Compound & Symmetry & System & Method & Remark & Result \\
\hline
dried a-SiO$_2$ slab with a free OH coverage of 1.4 nm⁻² and strained Si exposed at the surface & - & surface O atom (bonded to 2 Si, and to Zr of the adsorbate; 0.6 Å below the adsorbate-free surface's top heavy atom) beside intact adsorbed ZrCp(NMe2)3, coverage 0.69 per nm² & r²SCAN+rVV10 & one small patch, and a learned potential made the glass; the surface is metastable, as it has a lower form; partly dissociated, with a bond stretched by over 18%; at best metastable, as a reacted form is lower & length of the shortest oxygen–silicon bond 1.69 angstrom; longest O–Si bond 1.93 angstrom; O–Zr bond length to the adsorbate 2.07 angstrom \\
β-Si$_3$N$_4$(0001) with 6.0 NH$_2$ and 6.0 NH per nm² after 6.0 NH$_2$ per nm² were exchanged for F & - & one impact of a neutral 25 eV Ar atom, incident along the normal, on a line that passes 0.14 Å from H 0.7 Å above the top and 0.53 Å from N 0.2 Å below the top, slab at 0 K, depths below the host's highest atom, negative above it & r²SCAN molecular dynamics & the total energy wasn't well conserved; one trajectory, not a mean & lattice kinetic energy of the slab at time 43.9 fs 7.66 eV; lattice kinetic energy of the slab at time 73.1 fs 5.76 eV; lattice kinetic energy of the slab at time 114.6 fs 7.87 eV; lattice kinetic energy of the slab at time 144.5 fs 6.79 eV; lattice kinetic energy of the slab at time 158.2 fs 5.78 eV; lattice kinetic energy of the slab at time 185.9 fs 6.42 eV \\
amorphous Ga-Zn mixed oxide with a molar Ga-to-Zn ratio of 2:1 & - & Zn atom (neighbours O at 1.94, 1.98, 2.05, 2.22 and 2.27 Å; nearest metal Ga at 3.12 Å; 3.34 Å from the defect) at an O vacancy with one H 3.6 Å away (charge 0; as H on metal; the missing O was bonded to 2 Ga and 1 Zn; the metals nearest to the vacant site are Ga at 1.6 Å, Ga at 1.8 Å, Zn at 2.1 Å, Ga at 3.2 Å and Ga at 3.3 Å) & HSE06 on r²SCAN geometries & not checked against measurements; a learned potential made the glass; the isotropic part lacks core polarization; this form is never the stable one in HSE06 & isotropic value of the ⁶⁷Zn hyperfine A tensor 11.6 MHz; ⁶⁷Zn hyperfine coupling A$_{xx}$ (smallest-magnitude principal value) 10.5 MHz; intermediate-magnitude principal value of the ⁶⁷Zn hyperfine tensor 10.9 MHz; ⁶⁷Zn hyperfine tensor eigenvalue of greatest magnitude 13.4 MHz \\
cuprite red copper oxide & - & magnesium at the copper position, net spin 1 μB at charge 0 and 0 μB at charge -1, in a metastable form at charge -1 & HISS & it has rearranged away from the named sites; one vibration describes it poorly; such barriers missed their lab check, and real ones can be far lower & electron capture barrier E$_b$ (classical, CCD, initial charge state q = 0) 0.09 eV \\
a shorted capacitor of polar (Pca21) ZrO2 (001) between Ti-ended TiN(111) electrodes & - & 10 cation planes thick, rock-salt TiN strained to fit the film, abrupt single-domain model, polarization counted from cubic fluorite & LDA on r²SCAN+rVV10 geometries & the same calculation in HSE06 missed its lab check; a band edge is near the Fermi level in r2SCAN+rVV10, so carriers may spill into the film; electrons in the film probably pin an interface's barrier & n-type Schottky barrier with polarisation pointing away from the interface 0.75 eV; n-type Schottky barrier with polarisation pointing towards the interface 0.21 eV; hole SBH at the interface on the tail side of the polarization vector 3.08 eV; p-type SBH (polarization into the interface) 3.61 eV \\
clean (110)-oriented InP surface & - & Si atom (bonded to N and 3 C) of intact adsorbed SiMe3(NMe2), coverage 0.68 per nm² & r²SCAN+rVV10 & - & interatomic distance between bonded Si and N atoms 1.82 angstrom; length of the shortest silicon–carbon bond 1.86 angstrom; longest Si–C bond 1.87 angstrom; Δz above the uppermost heavy atom of the adsorbate-free surface 3.2 angstrom \\
interfacial diffusion of Al at the Mo(110)/TaN(0001) coincidence interface with Ta-terminated WC-type TaN & - & matched at 15:14 surface cells, rotated by 0.4°, TaN strained by 1.4% and -0.7% & RPBE & the same calculation in r2SCAN missed its lab check; an idealized interface & migration energy of the substitutional aluminum–molybdenum vacancy complex along [$\bar{1}$11] 1.73 eV; migration energy of the substitutional aluminum–molybdenum vacancy complex along [1$\bar{1}$2] 1.42 eV \\
indium gallium zinc oxide (InGaZnO$_4$) & P2/m & defect pair of lithium at the zinc position and interstitial fluorine, Ga and Zn ordered in rows, charge +1, spin 3/2, about C1 symmetry, nucleus: Zn with 4 O at 1.94 to 1.98 Å, 4.22 Å from the atom with the most spin & PBEsol on HSE06 geometries & the isotropic part lacks core polarization & a$_{iso}$(⁶⁷Zn) -5.57 MHz; axial hyperfine parameter b(⁶⁷Zn) (where A∥ = a + 2b) 1.17 MHz \\
sapphire (aluminum(III) oxide) & - & defect pair of carbon at the oxygen position and fluorine at the oxygen position, charge -3, atom: Al with 1 F at 1.89 Å, 2 O at 1.89 to 1.96 Å and 1 C at 2.07 Å, part of the defect & HSE06 ΔSCF on r²SCAN geometries & such values missed their lab check, which had only other elements & Al 2p core-electron binding energy shift (ΔCEBE) relative to the pristine lattice -2.68 eV \\
aqueous conversion of [Ge(C9H6NO)(OH)3] (trigonal bipyramidal, singlet, ligand bound by 1 phenolic O and 1 ring N) to [Ge(C9H6NO)(OH)3(H2O)] (octahedral, singlet, ligand bound by 1 phenolic O and 1 ring N) & - & balanced by liquid water; ligand, in any protonation state: 8-hydroxyquinolinate & ωB97M-V/SMD//B3LYP-D4 with no outer waters & not checked against measurements & standard Gibbs energy difference (products − reactants) at 25 °C 16.1 kJ mol⁻¹ \\
bare tetragonal W$_2$N(001), of the β-Mo$_2$N type & - & ordered monolayer of the phosphonic acid C4H11O3P (R-PO(OH)2 → RPO3H* + ½ H2, R = butyl), 3.64 molecules per nm², 2 per cell & BEEF-vdW on rev-vdW-DF2 geometries & this kind of calculation missed its lab check; such changes were mostly too negative & coating-induced work function change -1.91 eV \\
nickel disilicide (NiSi$_2$) & Fm$\bar{3}$m & vacancy-assisted platinum migration, on Si's site, paired with a vacancy of Si & RPBE on r²SCAN geometries & not checked against measurements; a lower, disordered structure isn't counted; may not be converged with the cell's size & vacancy–solute binding energy, positive for attraction -0.27 eV \\
amorphous In-Ga-Zn oxide (In:Ga:Zn = 4:1:1) & - & Zn atom (bonded to 4 O at 1.89 to 2.06 Å), defect-free, quenched sample 7 & r²SCAN with semicore states & such values missed their lab check; a learned potential made the glass & C_Q(⁶⁷Zn) 23.8 MHz \\
polar Pca2₁ HfO$_2$ with cation-site fractions of 6.25% La and 6.25% Nb & - & (001) film at -2% biaxial strain, one quasi-random Hf28La2Nb2O64 cell, uniform polarization reversal with oxygen crossing the cation planes, through Pbcm & HSE06 on r²SCAN+rVV10 geometries & - & theoretical energy band gap (at the transition state) 4.67 eV \\
amorphous Ga-Zn mixed oxide with a molar Ga-to-Zn ratio of 1:2 & - & O atom (bonded to 2 Ga and 2 Zn; 3.04 Å from the defect) at an O vacancy holding one H (charge +1; as H on metal; the missing O was bonded to 2 Ga and 1 Zn; nearest metals Zn at 1.9 Å, Ga at 2.0 Å, Ga at 2.4 Å, Zn at 3.2 Å and Ga at 3.3 Å) & LAK on r²SCAN geometries & such values missed their lab check; a learned potential made the glass; the sign means little, as η is near 1 & ¹⁷O QCC (C_Q) -1.93 MHz \\
zirconium (Zr) & P6$_3$/mmc & interstitial carbon, under 1 bar each of CH4 and H2, if no compound forms & RPBE on rescaled r²SCAN geometries & the same calculation in r2SCAN missed its lab check on heats of solution; beyond the dilute limit, so only a formal value & log10 of the equilibrium concentration of dissolved C in atoms per host atom at 100 °C 14.8; log10 of the equilibrium concentration of dissolved C in atoms per host atom at 400 °C 10.6; log10 of the equilibrium concentration of dissolved C in atoms per host atom at 800 °C 8.8 \\
4H-carborundum & P6$_3$mc & defect pair of sulfur at the carbon position and interstitial nitrogen, 4H polytype, charge 0, spin 1/2, on the hexagonal site of C, about C1 symmetry, nucleus: N with 1 S at 1.59 Å and 2 Si at 1.71 to 1.73 Å, part of the defect, 3.07 Å from the atom with the most spin & r²SCAN on HSE06 geometries & this charge is never the stable one; the sign means little, as η is near 1 & ¹⁴N nuclear quadrupole coupling constant 3.42 MHz \\
thulium-doped HfO$_2$ in the polar Pca2_1 phase, Tm on 6.25% of cation sites with compensating V_O on 1.56% of O sites & - & stress-free, one quasi-random Hf30Tm2O63 cell, single domain, axis 1 the long one and 3 along the polarization as counted from fluorite & r2SCAN & not checked against measurements & piezoelectric tensor element e33 -1.18 C/m²; piezoelectric tensor element e31 -1.58 C/m²; piezoelectric tensor element e32 -1.37 C/m²; piezoelectric tensor element e15 -0.24 C/m²; piezoelectric tensor element e24 0.60 C/m² \\
clean Ge(100)-p(2×2) surface with asymmetric dimers & - & N atom (in C6H18N3Zr; bonded to 2 C and Zr, and to Ge of the surface) of the adsorbed product of the step Zr(NMe2)4 → Zr(NMe2)3* + NMe2*, coverage 0.78 per nm² & r²SCAN+rVV10 & the product may have lower forms & interatomic distance between bonded N and C atoms 1.47 angstrom; interatomic distance between bonded N and Zr atoms 2.25 angstrom; length of the N-Ge bond to the substrate 2.02 angstrom; Δz above the uppermost heavy atom of the adsorbate-free surface 1.3 angstrom \\
elemental silicon-I & - & defect pair of gold at a substitutional site and indium at a substitutional site, charge +1, spin 1/2, about Cs symmetry, nucleus: Au with 3 Si at 2.40 to 2.43 Å and 1 In at 2.73 Å, part of the defect, 2.4 Å from the atom with the most spin & r²SCAN on HSE06 geometries & - & site spin magnetisation (Voronoi-cell integration) 0.128 electrons \\
amorphous In-Ga-Zn oxide (In:Ga:Zn = 1:4:1) & - & O atom (bonded to 3 Ga; 3.69 Å from the defect) at an O vacancy holding two H (charge +2; as one H on metal and a hydroxyl; the missing O was bonded to 3 Ga and 1 Zn; nearest metals Ga at 1.8 Å, Ga at 2.0 Å, Ga at 2.4 Å, Zn at 2.7 Å and Ga at 3.5 Å) & LAK on r²SCAN geometries & such values missed their lab check; a learned potential made the glass & ¹⁷O QCC (C_Q) 5.05 MHz \\
Pca2₁ HfO$_2$ with 12.5% Ce on the cation sites & - & (111) film at 0% biaxial strain, one quasi-random Hf28Ce4O64 cell, lowest unconstrained path found for polarization reversal in 32 formula units & PBEsol & not checked against measurements & transition-state energy for polarization switching, relative to the initial polar state 49.4 meV per formula unit \\
C diffusing along the (11$\bar{2}$3)[1$\bar{1}$00] STGB of hcp Ru & - & - & PBEsol & the same calculation in r2SCAN missed its lab check & total activation energy for diffusion along [1$\bar{1}$00] 0.55 eV; total activation energy for diffusion along [11$\bar{2}$$\bar{2}$] 1.06 eV; change in diffusion activation energy from bulk to boundary (direction of lowest activation energy) -1.03 eV; minimum Q$_{gb}$ plus segregation energy, relative to lattice diffusion -2.30 eV \\
aqueous Si(OSiH$_3$)$_2$(OCH$_3$)-OSiH$_3$ + H$_3$PO$_4$ reaction (Si–O cleavage, SiO$_2$ cluster model) & - & 3 further explicit waters, etchant at 1 mol/L, associative path & r²SCAN-D4/SMD//B3LYP-D4 & this method missed its lab check; the change with temperature is unreliable; a lower path may exist & log10 of the Eyring rate constant per bond (s⁻¹) at 80 °C and 1 M etchant 0.3; log10 of the Eyring rate constant per bond (s⁻¹) at 160 °C and 1 M etchant 0.6 \\
gaseous GaF3(CO) & - & name: carbonyltrifluorogallium & binary-encounter-Bethe (BEB) theory on G0W0 levels//ωB97X-D3(BJ) & not checked against measurements & electron ionization (EI) cross-section peak energy 116 eV \\
gaseous PMe2(iPr) & - & name: isopropyldimethylphosphine & binary-encounter-Bethe (BEB) theory on G0W0 levels//ωB97X-D3(BJ) & this method missed its lab check & total electron ionization (EI) cross-section maximum 19.6 Å² \\
BiSbTe3 & P2/m & Li on Bi's site, an ordered alloy & r²SCAN+rVV10 with HSE06 band edges & a further charge may be stable; this method missed its lab check & most positive stable charge 0.00 e; lowest stable defect charge state -2 e \\
Ir(111), with a quarter layer of O in fcc hollows (2×2) & - & surface Ir atom (bonded to 9 Ir, and to Br of the adsorbate; 1.2 Å below the adsorbate-free surface's top heavy atom; one of 5 alike) beside reacted TiBr4 (split into Br3Ti (on Ir and O) and Br (on Ir)), coverage 0.98 per nm² & r²SCAN+rVV10 & other products may be lower & smallest bonded Ir–Ir distance 2.68 angstrom; largest bonded Ir–Ir distance 2.76 angstrom; Ir–Br bond length to the adsorbate 2.54 angstrom \\
bare Cu(100) surface & - & ordered monolayer of the sulfonic acid C6H6O3S (R-SO3H → RSO3* + ½ H2, R = phenyl), 5.26 molecules per nm², 2 per cell & rev-vdW-DF2 & not checked against measurements & per-molecule reaction energy ΔE$_r$ (from the uncoated surface and gaseous reactant, ΔE$_r$ < 0 favorable) -1.36 eV; areal reaction energy ΔE/A (uncoated surface and gas as reference, ΔE < 0 favorable) -7.2 eV/nm²; substrate workfunction (WF) before SAM deposition 4.81 eV \\
reaction Rh(EtCp)(chd)* → Rh(EtCp)* + chd* on Rh(211) precovered with 7.9 O per nm² & - & 1.78 nm² cell, chd: 1,3-cyclohexadiene & optB88-vdW//rev-vdW-DF2 & the same calculation in rev-vdW-DF2 missed its lab check on clean surfaces' barriers; the layer rearranges into a higher form than its reference, and a lower one may exist; it binds differently on the clean surface & TS energy shift, covered minus clean surface, gas-referenced 2.06 eV \\
ordered Hf$_{0.5}$Zr$_{0.5}$O$_2$ & Pc & defect pair of titanium at the hafnium position and interstitial hydrogen, polar orthorhombic phase, Hf and Zr in alternate (001) planes, charge -2, spin 1/2, about C1 symmetry, nucleus: O with 2 Zr at 2.10 to 2.22 Å, 1 Ti at 2.14 Å and 1 Hf at 2.25 Å, 2.14 Å from the atom with the most spin & HSE06 & - & ¹⁷O isotropic hyperfine coupling constant 2.56 MHz; electron–nuclear dipolar coupling constant T for ¹⁷O (A∥ = A$_{iso}$ + 2T) -1.19 MHz; C$_Q$(¹⁷O) -1.63 MHz; asymmetry parameter η 0.11; site spin magnetisation (Voronoi-cell integration) 0.006 electrons; p contribution to the site's PAW-sphere spin magnetisation -0.004 electrons \\
hafnium(IV) oxide (HfO$_2$) & P2$_1$/c & decohesion between adjacent (101) planes, baddeleyite structure, axes a < b < c, β = 100°, cut between atomic planes 1.10 Å apart, with O outermost on both sides & r2SCAN & - & cleavage stress σ at an opening of 1.05 Å (unrelaxed) 27.7 GPa; cleavage stress σ at an opening of 1.4 Å (unrelaxed) 19.1 GPa; cleavage stress σ at an opening of 1.9 Å (unrelaxed) 10.3 GPa; cleavage stress σ at an opening of 2.6 Å (unrelaxed) 4.04 GPa; cleavage stress σ at an opening of 3.6 Å (unrelaxed) 1.05 GPa \\